Substitutional Ni on the Si sublattice paired with a single Si vacancy in nickel silicide (NiSi2) (space group Fm-3m) was studied in RPBE (remark: the same calculation in r2SCAN missed its lab check on diffusion in compounds; which defect holds an off-stoichiometry is unsure), where its diffusion activation energy Q, E_f + Em, stoichiometric composition at 300 °C equals 3.01 eV.